Computed values

* amorphous HfO₂ with 6.7 F atoms/nm², Si atom (in Cl3Si; bonded to 3 Cl, and to O of the surface) of reacted SiCl4 (split into Cl3Si (on O) and Cl (on Hf)), adsorption density 0.84 nm⁻²: HSE06 ΔSCF on r²SCAN+rVV10 geometries (remark: not checked against measurements; one small patch, and a learned potential made the glass; the surface is metastable, as it has a lower form; other products may be lower) core-level Si 2p3/2 binding-energy shift (relative to Si bonded to 4 Cl in gaseous SiCl4) -1.18 eV
* TiN(111) covered by 2/3 ML O + 1/3 ML OH, both on the N sites that continue the bulk lattice, Si atom (in SiH3; bonded to 3 H, and to O of the surface) of the adsorbed product of the step O-H* + SiH3(NiPr2) → O-SiH3* + HNiPr2, adsorption density 1.08 nm⁻²: PBEsol ΔSCF on r²SCAN+rVV10 geometries (remark: not checked against measurements; an idealized termination; the product may have lower forms) core-level Si 2p3/2 binding-energy shift (relative to Si bonded to 3 H and N in gaseous SiH3(NiPr2), after adding the adsorbate-free surface's work function) -1.31 eV
* Si(100)-(2×1) with one OH and one H coadsorbed on each dimer in a non-alternating arrangement along the row, Si atom (in F2Si; bonded to 2 F, and to O and Si of the surface) of reacted SiF2 (turned into F2HOSi (with OH from the slab, on Si)), adsorption density 0.85 nm⁻²: HSE06 ΔSCF on r²SCAN+rVV10 geometries (remark: not checked against measurements; the surface is metastable, as it has a lower form; other products may be lower) core-level Si 2p3/2 binding-energy shift (relative to Si bonded to 2 F in gaseous SiF2) -3.50 eV
* clean surface of Al₂O₃ in the amorphous phase, Si atom (bonded to N and 3 C) of intact adsorbed SiMe3(NMe2), adsorption density 0.90 nm⁻²: HSE06 ΔSCF on r²SCAN+rVV10 geometries (remark: not checked against measurements; one small patch, and a learned potential made the glass; at best metastable, as a reacted form is lower) core-level Si 2p3/2 binding-energy shift (relative to Si bonded to N and 3 C in gaseous SiMe3(NMe2)) 1.09 eV
* α-cristobalite SiO₂ (101) with a trimethylsiloxy grafting density of 2.4 nm⁻² and a surface OH density of 2.4 nm⁻², Si atom (bonded to 2 Cl, and to O of the surface) of intact adsorbed SiCl2, adsorption density 0.61 nm⁻²: HSE06 ΔSCF on r²SCAN+rVV10 geometries (remark: not checked against measurements; one of several forms of this termination; at best metastable, as a reacted form is lower) core-level Si 2p3/2 binding-energy shift (relative to Si bonded to 2 Cl in gaseous SiCl2) -2.29 eV
* Ge(100)-(2×1) with one OH and one H coadsorbed on each dimer in a non-alternating arrangement along the row, Si atom (in SiH2; bonded to 2 H, and to O and Ge of the surface) of reacted Si2H6 (split into H3OSi (with OH from the slab, on Ge) and H4Si (with no bond to the surface)), adsorption density 0.78 nm⁻²: PBEsol ΔSCF on r²SCAN+rVV10 geometries (remark: not checked against measurements; other products may be lower) core-level Si 2p3/2 binding-energy shift (relative to Si bonded to 3 H and Si in gaseous Si2H6) -1.09 eV
* bare InP(110), Si atom (in H2ISi; bonded to 2 H and I, and to P of the surface) of reacted SiH2I2 (split into H2ISi (on In and P) and I (on In)), coverage 0.68 per nm²: r²SCAN ΔSCF on r²SCAN+rVV10 geometries (remark: not checked against measurements; other products may be lower) core-level Si 2p3/2 binding-energy shift (relative to Si bonded to 2 H and 2 I in gaseous SiH2I2) -1.78 eV, initial-state part of the Si 2p3/2 shift (relative to Si bonded to 2 H and 2 I in gaseous SiH2I2) 0.03 eV, final-state (screening) part of the Si 2p3/2 shift (relative to Si bonded to 2 H and 2 I in gaseous SiH2I2) -1.81 eV
* bare NiSi (010) substrate (Pnma axes, b < a, c), Si atom (bonded to 3 H and N, and to 2 Ni of the surface) of intact adsorbed SiH3(NMe2), adsorption density 0.89 nm⁻²: r²SCAN ΔSCF on r²SCAN+rVV10 geometries (remark: not checked against measurements; the thin slab distorts; the surface is metastable, as it has a lower form) core-level Si 2p3/2 binding-energy shift (relative to Si bonded to 3 H and N in gaseous SiH3(NMe2), after adding the adsorbate-free surface's work function) -0.95 eV, initial-state part of the Si 2p3/2 shift (relative to Si bonded to 3 H and N in gaseous SiH3(NMe2), after adding the adsorbate-free surface's work function) 2.17 eV, final-state (screening) part of the Si 2p3/2 shift (relative to Si bonded to 3 H and N in gaseous SiH3(NMe2), after adding the adsorbate-free surface's work function) -3.12 eV
* (1̄11)-oriented monoclinic ZrO₂ after surface hydroxylation (4.5 × 10¹⁴ OH/cm² in bridging sites), Si atom (bonded to 2 H and N, and to 2 O of the surface) of intact adsorbed SiH3(NiPr2), adsorption density 0.75 nm⁻²: HSE06 ΔSCF on r²SCAN+rVV10 geometries (remark: not checked against measurements; a bond of the surface opens) core-level Si 2p3/2 binding-energy shift (relative to Si bonded to 3 H and N in gaseous SiH3(NiPr2)) -0.88 eV
* β-Si3N4(10-10) with 4.5 NH2 and 4.5 NH per nm², Si atom (bonded to 4 Cl, and to 2 N of the surface) of intact adsorbed SiCl4, coverage 0.76 per nm²: HSE06 ΔSCF on r²SCAN+rVV10 geometries (remark: not checked against measurements) core-level Si 2p3/2 binding-energy shift (relative to Si bonded to 4 Cl in gaseous SiCl4) -3.29 eV
* Ir(111)-(2×2)-O (θ = 1/4, fcc sites), Si atom (bonded to 2 H and 2 N) of intact adsorbed SiH2(NMe2)2, adsorption density 0.98 nm⁻²: PBEsol ΔSCF on r²SCAN+rVV10 geometries (remark: not checked against measurements; at best metastable, as a reacted form is lower) core-level Si 2p3/2 binding-energy shift (relative to Si bonded to 2 H and 2 N in gaseous SiH2(NMe2)2, after adding the adsorbate-free surface's work function) 0.29 eV